Calculated properties

Crystal; Symmetry; System; Method; Remark; Result
Ca2NiO3Cl; P4/nmm; -; r2SCAN+U+rVV10; -; theoretical E_gap 0.00 eV
SrPtSi₃; I4mm, #107; -; r2SCAN, at 300 K with vibrations; -; vibrationally corrected r²SCAN volume at 300 K 18.72 Å³/atom
NaCrF₄; P2₁/c, #14; -; r2SCAN+U; -; "shear modulus of elasticity 19 GPa; elastic modulus 51 GPa"
Ni₂VO₂(BO₃); P2₁2₁2, #18; -; r2SCAN+U; -; volume 9.5 Å³/atom
(114) WCr₂ surface; I4/mmm, #139; -; DFT-r2SCAN; -; work function Φ 3.95 eV
Pr₂PdBi₄; P4̄m2, #115; -; r2SCAN+rVV10; 4f moments left out; magnetization M 0.00 μB/atom
Sc₅Bi₄Se; R3̄m, #166; -; r2SCAN+rVV10; -; "shear modulus of elasticity 40 GPa; elastic modulus 101 GPa"
Y2Zr3Ge4; Pnma; -; DFT-r2SCAN; -; "max. atomic moment 0.34 μ_B; net magnetization 0.09 T; magnitude of the spin polarization at the Fermi level 10 %; energy of the lowest non-ferromagnetic order relative to the ferromagnetic state 4 meV per magnetic atom"
(011) Ca₃₂Ti₇SnN₃₂ surface; P1, #1; -; DFT-r2SCAN; -; surface energy σ 1.14 J/m2
Ti₂W; P3̄m1, #164; -; DFT-r2SCAN; -; "surface energy for the energetically favored orientation and termination 2.10 J/m2; work function Φ for the most stable facet and termination 4.26 eV"
LiAcBi; P4/nmm, #129; -; r2SCAN+rVV10; -; "ρ_calc 8.28 g/cm^3; formation energy ΔEcp relative to the most competing phases 36 meV/atom; cohesive energy per atom 3.55 eV atom⁻¹; DOS at EF 0.19 per eV per atom"
La₂PS; R3̄m, #166; -; r2SCAN+rVV10; -; formation energy from the elements -2.20 eV atom⁻¹
LiNbTeO6; R3; -; DFT-r2SCAN; -; volume 11.3 Å³/atom
ZrRhSi; Pnma, #62; -; DFT-r2SCAN; -; "ρ_calc 7.69 g/cm^3; formation energy ΔEcp relative to the most competing phases -81 meV/atom; cohesive energy per atom 6.43 eV atom⁻¹; DOS at EF 0.61 per eV per atom"
Cr₂Te₄O₁₁; P2₁/c, #14; -; r2SCAN+U; -; theoretical smallest direct gap 2.67 eV
Sr3Al2O6; C2/c; (111) surface; DFT-r2SCAN; -; surface energy σ 0.94 J/m2